First-principles data

* ZrO₂(-111) (monoclinic, hydroxylated, bridging OH at 4.5 nm⁻²), surface Zr atom (bonded to 6 O, and to O of the adsorbate; 1.6 Å below the adsorbate-free surface's top heavy atom) beside intact adsorbed W(CO)6, surface concentration Γ = 0.75 nm⁻²: r2SCAN ΔSCF on r2SCAN+rVV10 geometries (remark: its lab check passed, but had no case like this; its calibration, in a metal, may not carry over; less sure for a transition metal in a compound) core-level Zr 3d5/2 binding energy (from the vacuum level of the adsorbate-free surface, calibrated to one measured line) 185.90 eV